DFT results

gallium telluride (GaTe) (space group P63/mmc, no. 194) by DFT-r2SCAN => density 5.14 g/cm³, energy above competing phases -91 meV/atom, cohesive energy 3.00 eV/atom [observed: GaTe (monoclinic, C2/m): density 5.44 g/cm³]
LaTi3SnSb3 (space group Fmmm) by DFT-r2SCAN => density 6.88 g/cm³, energy above competing phases 5 meV/atom, cohesive energy 4.36 eV/atom, states at Fermi level 0.53 per eV per atom
ZrTa4C5 (space group I4/m, no. 87) by DFT-r2SCAN => density 12.71 g/cm³, energy above competing phases 8 meV/atom, cohesive energy 8.32 eV/atom, states at Fermi level 0.29 per eV per atom
Hf2N2Po (space group P-3m1, no. 164) by DFT-PBEsol => density 11.83 g/cm³, states at Fermi level 0.19 per eV per atom
cesium tetraiodozincate (Cs2ZnI4) (space group P21/m, no. 11) by r2SCAN+rVV10 => density 4.42 g/cm³, energy above competing phases -10 meV/atom, cohesive energy 2.65 eV/atom
Ho2RhSi3 (space group P63/mmc, no. 194) by DFT-r2SCAN => density 7.68 g/cm³, energy above competing phases -35 meV/atom, states at Fermi level 0.25 per eV per atom
OsBe2H6 (space group Fm-3m, no. 225) by DFT-r2SCAN => density 6.31 g/cm³, energy above competing phases 239 meV/atom, cohesive energy 3.17 eV/atom
CaLaNi4 (space group F-43m, no. 216) by r2SCAN+rVV10 => density 7.45 g/cm³, energy above competing phases 2 meV/atom, cohesive energy 4.55 eV/atom, states at Fermi level 0.94 per eV per atom